First-principles data

PET-OMat-S (machine-learned potential) run on Co3Ni3Cu2 (Pmm2) finished: modulus of rigidity (Hill average) = 77.65 GPa, VRH Young's modulus = 203.9 GPa, ν_VRH = 0.313, polycrystalline longitudinal elastic wave velocity vl = 5.627 km s⁻¹, polycrystalline transverse sound velocity = 2.937 km s⁻¹, Debye temperature from elastic constants = 439.0 K